Simulation summary

the gas-phase dissociation Ir(Me-amd)(C2H4)⁺ → Ir(C2H4) + Me-amd⁺ (rearranged), Me-amd: N,N'-dimethylacetamidinato | ωB97M-V//ωB97X-D3(BJ) (remark: not checked against measurements) | D(0 K) 5.56 eV
polar orthorhombic (Pca21) ZrO2 with Y on 6.25% of the cation sites and compensating vacancies on 1.56% of the O sites, (111) film at +1% biaxial strain, one quasi-random Zr30Y2O63 cell, single domain, axis 1 the long one and 3 along the polarization as counted from fluorite | r2SCAN+rVV10 (remark: not checked against measurements) | effective d$_{33}$ of a film clamped by its substrate, along the film normal -0.64 pm/V
electron-induced dipolar dissociation of gaseous SnHI$_2$ into I⁻ and SnHI⁺ | B2GP-PLYP-D3(BJ)//ωB97X-D3(BJ) (remark: not checked against measurements) | 0 K thermochemical threshold energy 7.12 eV
loss of one H atom from adsorbed CHNH to the Co/Si-terminated CoSi(100) surface, leaving HCN* and H* | harmonic transition-state theory on rev-vdW-DF2 (remark: this method missed its lab check on barriers) | log10(k$_f$/s⁻¹) at 200 °C -2.3 | log10(k$_f$/s⁻¹) at 300 °C 0.4 | log10(k$_f$/s⁻¹) at 400 °C 2.2 | log10 of the reverse rate coefficient in s⁻¹ per surface site at 300 °C, for unit coverages of the reacting species 3.5
a-HfO$_2$ (6.7 OH/nm²), reaction [C4H9S]* + Hf(MeCp)2Me2 → Me* + [C4H9S]Hf(MeCp)2Me (Hf(MeCp)2Me2 = dimethylbis(methylcyclopentadienyl)hafnium) at a full inhibitor layer of butanethiol (bound by BuSH + OH* → C4H9S* + H2O; 3.3 per nm²), 1.19 nm² supercell | HSE06-D3(BJ)//r2SCAN+rVV10 (remark: not checked against measurements; an unconfirmed saddle; one patch of a glass that a learned potential made) | transition-state energy relative to the separated reactants 0.56 eV | E$_{TS}$ − E$_{IS}$, with the adsorbed state as initial state (IS) 1.41 eV
methylated a-SiO$_2$ (SiOCH model) with 2.8 Si-CH$_3$ and 1.4 OH per nm², full inhibitor layer of butyltrihydroxysilane (bound by Si(nBu)(OH)3 → SiC4H11O3* + H*, opening a bond of the surface), surface cell area 1.45 nm², 2.8 molecules nm⁻² | r2SCAN+rVV10 (remark: one patch of a glass that a learned potential made; the slab may have a lower form) | mean surface-adsorbate O-Si bond length 1.61 Å | mean Bader charge summed over the atoms of a molecule's largest adsorbed fragment -0.84 e | supercell dipole moment change from the uninhibited surface, positive when the positive end points to the vacuum -0.26 e Å
α-alumina [R-3c, no. 167], point defect Ni$_{\mathrm{i}}$, under the most favourable growth conditions for the dopant, Δμ_Ni = 0 eV relative to the elemental phase | r2SCAN with HSE06 band edges (remark: a lower state may be missing; not checked against measurements) | charge-state +2 formation energy (E$_F$ at the VB maximum) -2.86 eV | charge-state +1 formation energy (E$_F$ at the VB maximum) 1.79 eV | charge-state 0 formation energy (E$_F$ at the VB maximum) 7.60 eV | charge-state -1 formation energy (E$_F$ at the VB maximum) 15.53 eV | charge-state -2 formation energy (E$_F$ at the VB maximum) 22.51 eV | ΔH$_f$ (E$_F$ = E$_{VBM}$ + E$_g$/2) 5.25 eV
V_O near the interfaces of a HfO$_2$/SiO$_2$ bilayer on Si(110), 1.9 Å into the amorphous SiO2 from interface 1, the upper (110) face of Si against SiO2, total charge 0, reaction: Si-Si + H2 → Si-H + H-Si | HSE (remark: one path at one site in one model; not checked against measurements) | forward activation energy 1.82 eV | reverse energy barrier 2.31 eV | energy difference between final and initial states, E$_f$ − E$_i$ -0.49 eV